Calculated properties

Q: What does r²SCAN give for Ba3AlGaGeSi (Cc, no. 9)?
A: The ΔEf is -0.6 eV per atom.

Task: estimate the HSE06 result for CuFeSb (100) (P4/nmm, no. 129) (3.8 Å thick layer) (remark: doubtful: it includes the strain energy of another functional's geometry).
Answer: surface energy per unit area 0.8 J/m^2